Calculations on tricarbonyl(trimethylenemethane)ruthenium adsorbed on Ru(0001) surface covered by a quarter monolayer of oxygen on hcp sites in a (2×2) pattern (1.01 nm² cell) with transition-state theory on r²SCAN+rVV10 (remark: not checked against measurements) yield a Arrhenius activation energy of molecular desorption (250 °C) of 3.36 eV, a log10 of the prefactor of molecular desorption in s⁻¹ (250 °C) of 20.7, a log10 of the rate constant of molecular desorption in s⁻¹ (150 °C) of -19.3, a log10 of the rate constant of molecular desorption in s⁻¹ (250 °C) of -11.6, a log10 of the rate constant of molecular desorption in s⁻¹ (350 °C) of -6.4 and a log10 of the rate constant of molecular desorption in s⁻¹ (450 °C) of -2.7. Calculations on (dimethylamino)trimethylsilane adsorbed on disordered RuO$_{2}$ layer on Ru(0001), with 3.8 OH per nm² (a model of ruthenium's native oxide) (1.57 nm² cell) with transition-state theory on optB88-vdW//r²SCAN+rVV10 (remark: not checked against measurements; includes a change of the surface's moments; includes a rearrangement of the surface; its electronic state is in doubt; one patch of a glass that a learned potential made) yield a Arrhenius activation energy of molecular desorption (250 °C) of 1.35 eV, a log10 of the rate constant of molecular desorption in s⁻¹ (150 °C) of 3.7, a log10 of the rate constant of molecular desorption in s⁻¹ (250 °C) of 6.8, a log10 of the rate constant of molecular desorption in s⁻¹ (350 °C) of 8.8 and a log10 of the rate constant of molecular desorption in s⁻¹ (450 °C) of 10.3. With transition-state theory on optB88-vdW//r²SCAN+rVV10, we obtain for bis(cyclopentadienyl)dihydridomolybdenum adsorbed on bare Mo(110) (1.12 nm² cell) (remark: not checked against measurements; the adsorbed molecule has a nearly broken bond) a Arrhenius activation energy of molecular desorption (250 °C) of 3.14 eV, a log10 of the rate constant of molecular desorption in s⁻¹ (150 °C) of -19.2, a log10 of the rate constant of molecular desorption in s⁻¹ (250 °C) of -12.0, a log10 of the rate constant of molecular desorption in s⁻¹ (350 °C) of -7.1 and a log10 of the rate constant of molecular desorption in s⁻¹ (450 °C) of -3.7. Calculations on Mo(CO)6 adsorbed on a full inhibitor layer of butylamine (bound by BuNH2 → C4H11N*; 1.7 per nm²) on NH$_{2}$/NH-terminated amorphous Si$_{3}$N$_{4}$ (4.3 NH$_{2}$/nm², 4.3 NH/nm²) (1.16 nm² cell) with transition-state theory on r²SCAN+rVV10 (remark: not checked against measurements; one patch of a glass that a learned potential made; the slab has a lower form; with estimated vibrations) yield a Arrhenius activation energy of molecular desorption (250 °C) of 0.47 eV, a log10 of the prefactor of molecular desorption in s⁻¹ (250 °C) of 16.4, a log10 of the rate constant of molecular desorption in s⁻¹ (150 °C) of 10.8, a log10 of the rate constant of molecular desorption in s⁻¹ (250 °C) of 11.9 and a log10 of the rate constant of molecular desorption in s⁻¹ (350 °C) of 12.6. With transition-state theory on r²SCAN+rVV10, we obtain for Mo(CO)6 adsorbed on a-TiO$_{2}$ slab with 4.1 surface OH per nm² (1.46 nm² cell) (remark: not checked against measurements; one patch of a glass that a learned potential made) a Arrhenius activation energy of molecular desorption (250 °C) of 0.60 eV, a log10 of the prefactor of molecular desorption in s⁻¹ (250 °C) of 16.9, a log10 of the rate constant of molecular desorption in s⁻¹ (150 °C) of 9.7, a log10 of the rate constant of molecular desorption in s⁻¹ (250 °C) of 11.1, a log10 of the rate constant of molecular desorption in s⁻¹ (350 °C) of 12.0 and a log10 of the rate constant of molecular desorption in s⁻¹ (450 °C) of 12.6. Calculations on MoCl5 adsorbed on a full inhibitor layer of 3-hexyne (bound by hexyne → C6H9* + ½ H2; 3.4 per nm²), less one molecule per cell, on bare W(110) (1.48 nm² cell) with transition-state theory on rev-vdW-DF2//r²SCAN+rVV10 (remark: not checked against measurements; with estimated vibrations) yield a Arrhenius activation energy of molecular desorption (400 °C) of 4.26 eV, a log10 of the rate constant of molecular desorption in s⁻¹ (250 °C) of -22.4, a log10 of the rate constant of molecular desorption in s⁻¹ (400 °C) of -13.3 and a log10 of the rate constant of molecular desorption in s⁻¹ (550 °C) of -7.4. Calculations on bis(acetylacetonato)dicarbonylruthenium adsorbed on a full inhibitor layer of bis(dimethylamino)dimethylsilane (bound by SiMe2(NMe2)2 + H* → SiC4H12N* + C2H7N; 2.1 per nm²), less one molecule per cell, on a-SiO$_{2}$ slab with 4.1 surface OH per nm² (1.45 nm² cell) with transition-state theory on ωB97M-V//r²SCAN+rVV10 (remark: not checked against measurements; one patch of a glass that a learned potential made; the reference layer relaxed to a lower form; the slab has a lower form; with estimated vibrations) yield a Arrhenius activation energy of molecular desorption (250 °C) of 1.21 eV, a log10 of the rate constant of molecular desorption in s⁻¹ (150 °C) of 4.3, a log10 of the rate constant of molecular desorption in s⁻¹ (250 °C) of 7.1 and a log10 of the rate constant of molecular desorption in s⁻¹ (350 °C) of 8.9. Calculations on Mo(CO)6 adsorbed on a full inhibitor layer of 1,2,4-triazole (bound by triazole + OH* → C2H2N3* + H2O; 2.7 per nm²) on a-Al$_{2}$O$_{3}$ slab with 7.2 surface OH per nm² (1.11 nm² cell) with transition-state theory on HSE06-D3(BJ)//r²SCAN+rVV10 (remark: not checked against measurements; one patch of a glass that a learned potential made; the slab has a lower form; with estimated vibrations) yield a Arrhenius activation energy of molecular desorption (250 °C) of 0.74 eV, a log10 of the rate constant of molecular desorption in s⁻¹ (150 °C) of 7.6, a log10 of the rate constant of molecular desorption in s⁻¹ (250 °C) of 9.3 and a log10 of the rate constant of molecular desorption in s⁻¹ (350 °C) of 10.4.